First-principles data

We ran r2SCAN+rVV10 with HSE06 band edges on Ni(111) on Li2CO3(001) (zabuyelite structure) and found that its electron injection barrier is 4.30 eV.
When an a-SiO2/mostly crystalline HfO2 interface with a 75/25 Ge/Gd mixed-oxide layer is calculated with r²SCAN (remark: a learned potential made the glass), the gate threshold voltage shift is -0.176 V, the increase in total thickness (Δd) is 2.693 Å and the energy per cation with respect to the bulk crystalline oxide is 0.174 eV.
We ran r2SCAN+rVV10 with dielectric-dependent hybrid r2SCAN band edges on AgAlS2(110)/AgGaS2(110), coincidence cell 3 (remark: this method missed its lab check) and found that its E_v(AgAlS2) - E_v(AgGaS2) is -0.44 eV and its E_c(AgAlS2) - E_c(AgGaS2) is 0.71 eV.
We ran r2SCAN+rVV10 on Au(001) deposited on Mg-ended KMgF3(001) (cubic perovskite type) and found that its interlayer distance at the interface is 2.76 Å.
We ran r2SCAN with HSE06 band edges on an ErS/ZnO(10-10) stack (remark: this method failed its lab check; 4f levels left out) and found that its electron injection barrier is -0.18 eV and its hole injection barrier is 2.68 eV.
We ran r2SCAN+rVV10 on VH2(111)/ZnGeO3(0001) and found that its shortest nearest-neighbor distance across the interface is 2.19 Å and its dipole-induced potential shift at the interface is 0.15 eV.
We ran r2SCAN with hybrid band edges on the interface between a-SiO0.44N1.04 and GaN (remark: a learned potential made the glass) and found that its valence band offset (VBO, barrier for holes) is 0.075 eV.
When CaGe2 on CdSe(0001) is calculated with r²SCAN, the interface energy is -1.57 J m⁻².
We ran r2SCAN+rVV10 on Al(111) on W2C(111) (ζ-Fe2N structure) (remark: this method failed its lab check) and found that its W_sep is 3.18 J m⁻², its min(W_sep, 2γ_metal) is 2.06 J m⁻² and its Young's contact angle is 0 °.
We ran r2SCAN+rVV10 on CaF2(111)/Ag(111) (remark: an idealized interface; this method failed its lab check) and found that its inverse areal capacitance of the interface with ions free to relax is 1.4 m²/F and its ΔEOT in the static (relaxed-ion) limit is 0.5 Å.
We ran r2SCAN+rVV10 on Co2MnSi(110)/LiO(11-20) (remark: this method failed a lab check: work of separation) and found that its W_sep is 2.34 J m⁻².
When Pd3Te2(010)/SiO2(001) [I-42d] is calculated with r2SCAN+rVV10, the shortest nearest-neighbor distance across the interface is 2.03 Å and the dipole-induced potential shift at the interface is -2.73 eV.